Computed values

We ran r²SCAN on chlorine replacing oxygen (Cl_O) (4-fold site) in Zn2Na2O3 (P43212, #96) (site fraction 1/12) and found that its a-axis lattice constant is 6.286 Å, its unit-cell parameter c is 9.630 Å, its mean distance between the dopant and its 2 nearest neighbours is 2.380 Å and its volume change per atom is 7.072 %. We ran LDA on AlInSc3N5 (Imm2, #44) (remark: doubtful: it includes the strain energy of another functional's geometry) and found that its formation energy per atom is -1.84 eV per atom. We ran r²SCAN on Li3PSe4 (I-42m, #121) and found that its average high-frequency dielectric constant is 4.653 and its static refractive index n(0) averaged over directions is 2.157. When SiO2 (amorphous) is measured, the ionisation energy is 9.4 eV. When the (110) surface of orthorhombic tridymite (SiO2) (C2221, #20) (13.1 Å thick film) is calculated with PBEsol, the VBM depth below vacuum is 6.46 eV. We ran PBEsol on ordered W0.5Mo0.5Si2 (Cmmm, #65) and found that its lowest zone-center optical phonon frequency (negative if imaginary) is 175.0 cm-1. When the neutral zinc vacancy (V_Zn) (site 4 of 7) in Zn11Cd (Pmm2, #25) (24-atom simulation cell) is calculated with PBE (remark: doubtful), the DOS near E_F (about ±0.4 eV) is 0.301 states/eV per atom. When silicon on a lattice site (Si_C) in a sheet of C (site fraction 1/32) is calculated with PBE+D3(BJ) (remark: doubtful), the VBM depth below vacuum is 4.52 eV. When the neutral oxygen vacancy (V_O) (next to 1 Mg and 3 Zn) in Zn2CdMgO4 (P3m1, #156) (32-atom simulation cell, with respect to the elemental phases) is calculated with PBEsol+D3(BJ) (remark: doubtful: it includes the strain energy of another functional's geometry), the formation energy E_f is 4.97 eV. We ran HSE06@PBE on the chalcopyrite GaAgSe2 (110) surface (I-42d, #122) (6.3 Å thick film) and found that its VBM depth below vacuum is 6.41 eV. We ran LDA on the WRuO5 (010) surface (Amm2, #38) (9.8 Å thick film) and found that its work function Φ is 5.50 eV. When nitrogen replacing oxygen (N_O) (site 10 of 10) in VTa3O10 (Pm, #6) (doped with 10% nitrogen) is calculated with PBEsol, the M_tot per cell is 1 μ_B and the largest local magnetic moment (spin contribution) is 0.660 μ_B. When the ordered AlP0.5As0.5 (11-20) surface (R3m, #160) (9.9 Å thick film) is calculated with PBE, the E_surf is 0.79 J/m^2. We ran PBE on the Pb2K2PSb (11-20) surface (P3m1, #156) (6.7 Å thick film) and found that its E_surf is 0.27 J/m^2. We ran PET-MAD-S 1.6 (machine-learned potential) on In4AlP5 (R3m) and found that its formation energy per atom is -0.43 eV per atom. When a 2D slab of CdCl2 (R-3m, #166) (2 layers thick) is calculated with PBEsol+D3, the energy of cleavage is 0.26 J/m^2. We ran r²SCAN on lithium replacing copper (Li_Cu) in Al4CuPt3 (R3, #146) (site fraction 1/4) and found that its substitution energy E_sub is -0.31 eV. We ran PBE on the Ni3CoB2 (110) surface (Fmm2, #42) (3.6 Å thick film) and found that its DOS near E_F (about ±0.2 eV) is 0.913 states/eV per atom, its spin polarization near the Fermi level is -45.72 % and its largest local magnetic moment (spin contribution) is 1.222 μ_B. We ran PBE on the neutral lithium vacancy (V_Li) in AgLiBaGeSe4 (I-4, #82) (32-atom simulation cell, with respect to the elemental phases) (remark: doubtful: it includes the strain energy of another functional's geometry) and found that its formation energy E_f is 2.17 eV. We ran PBE on Pt substituting for Cu in AlCu (R-3m) (1 in 16) and found that its DOS near E_F (about ±0.4 eV) is 0.326 states/eV per atom. We ran PBE on carbon replacing arsenic (C_As) (site 2 of 5) in Ga3In3PAs5 (P3m1, #156) (doped with 20% carbon) and found that its theoretical energy gap between occupied and unoccupied states is 0.000 eV. We ran PBE0@PBE on ordered CdSe0.5Te0.5 (P3m1, #156) (at a (0001) biaxial strain of +1.5%) and found that its theoretical max. energy gap near E_F is 1.682 eV and its theoretical energy gap between occupied and unoccupied states is 1.682 eV. When ScAlMgO4 (R3m) is calculated with PBEsol, the V/N is 10.8 Å³ per atom. We ran PBEsol on the ZnCdSSe (11-20) surface (P3m1, #156) (4.0 Å thick film) and found that its VBM depth below vacuum is 6.11 eV. When palladium on a lattice site (Pd_Ag) in Ag (Fm-3m, #225) (site fraction 1/27) is calculated with r²SCAN (remark: doubtful), the substitution energy E_sub is -0.47 eV.